monoclinic In2UBr2Cl4 [C2/m, no. 12] by r2SCAN+U → formation enthalpy -1.49 eV/atom
SrFe(PO$_{4}$)$_{2}$ [P$\bar{1}$] by r2SCAN+U → formation enthalpy -2.40 eV/atom
Rh$_{4}$Ga$_{3}$Si [I4/mmm] by r²SCAN → formation enthalpy -0.69 eV/atom
CuNi$_{2}$F$_{6}$ [P4$_{2}$/mnm] by r2SCAN+U → formation enthalpy -2.13 eV/atom
MoZn$_{6}$ [Fm$\bar{3}$m] by r²SCAN → formation enthalpy -0.04 eV/atom
Rb2CdPaSe4 [P2/m] by r2SCAN+rVV10 → formation enthalpy -1.38 eV/atom
La$_{2}$CoIr$_{3}$Si$_{4}$ [P$\bar{4}$m2] by r²SCAN → formation enthalpy -1.01 eV/atom
TlSm$_{2}$F$_{7}$ [Cmmm] by r²SCAN → formation enthalpy -3.89 eV/atom
PuSbO$_{4}$(OH)$_{2}$ [P$\bar{1}$] by r²SCAN → formation enthalpy -1.85 eV/atom
FrCdAuS2 [Cmme] by r2SCAN+rVV10 → formation enthalpy -0.86 eV/atom
NiPtO$_{4}$ [I4$_{1}$md] by r2SCAN+U → formation enthalpy -0.74 eV/atom
LaMg$_{2}$Ru [Pnma] by r²SCAN → formation enthalpy -0.21 eV/atom
KMn2Cl6 [C2/m] by r2SCAN+U+rVV10 → formation enthalpy -1.60 eV/atom
Ca$_{2}$BN$_{2}$Br [R$\bar{3}$m] by r²SCAN → formation enthalpy -1.64 eV/atom
Ca$_{5}$Ga$_{2}$Sb$_{6}$ [Pbam] by r2SCAN+rVV10 → formation enthalpy -0.92 eV/atom
Sc$_{4}$Ga$_{3}$Al [Pmm2] by r²SCAN → formation enthalpy -0.61 eV/atom